## SrIrIn3 (Imma)
r2SCAN results
D(E_F): 0.31 per eV per atom

## SrCa2Zn2In2 (R-3m)
r2SCAN results
D(E_F): 0.33 per eV per atom

## ScCoNi2Ga4 (R-3m)
r2SCAN results
D(E_F): 0.37 per eV per atom

## hexagonal Y2Ni17
r2SCAN results
D(E_F): 0.98 per eV per atom

## Ni8Zn2Sn (C2/m)
r2SCAN results
D(E_F): 0.72 per eV per atom

## kagome Fe3Sn2
r2SCAN results
D(E_F): 0.53 per eV per atom

## CuInGa3 (P21/m)
r2SCAN results
D(E_F): 0.32 per eV per atom

## PrFeSi2 (Cmcm)
r2SCAN results
D(E_F): 0.38 per eV per atom

## Y3Sc2Mg3 (Immm)
r2SCAN results
D(E_F): 1.13 per eV per atom

## LiTaIr2 (Fm-3m)
r2SCAN results
D(E_F): 0.054 per eV per atom

## Sr2Au3Ga (Fmmm)
r2SCAN results
D(E_F): 0.57 per eV per atom

## NiAu2Sb6 (P-31m)
r2SCAN+rVV10 results
D(E_F): 0.37 per eV per atom